First-principles data

Task: estimate the PBE0@PBE result for In2GeSiO7 (space group Cm) (-1.5% uniaxial strain along [100]).
Answer: calculated energy gap 5.01 eV

Task: estimate the GGA-PBEsol result for VO2 (space group Imma, #74).
Answer: largest on-site spin moment 1.035 μB